Compound  Space group  Functional  Remark  Magnetic moment [μ_B/atom]
Ca3MgSnTe5  R-3m  r²SCAN+rVV10  -  0.00
CsPd15BS2  P1  DFT-r2SCAN  -  0.00
Li5Nb8O16  P-3m1  DFT-PBEsol  -  0.00
CsRh10Al8Te2  P4/mmm  DFT-r2SCAN  -  0.00
Cu2ZnSiS4 (copper zinc silicon sulfide)  Pmn2_1  DFT-HSE06  -  0.00
Be5Al6Ge5As16  P-4  DFT-HSE06  -  0.00
Li8TlPb2BiO12  P2  DFT-r2SCAN  -  0.00
ScSbO4  Pnc2  r²SCAN+rVV10  -  0.00
perovskite CaNbO3  -  DFT-PBEsol  -  0.00
Ga2Te3 (digallium tritelluride)  C222_1  r²SCAN+rVV10  -  0.00
PrNdF6  C2  DFT-r2SCAN  4f moments left out  0.00
In8W7Se15S7  R3  r²SCANh  -  0.00
Ta3Re  Fm-3m  DFT-r2SCAN  -  0.00
YAl3I12  R3c  r²SCAN+rVV10  -  0.00
Cs2MgAuAs  Cmcm  DFT-r2SCAN  -  0.00
RaAg2SnS4  I222  DFT-r2SCAN  -  0.00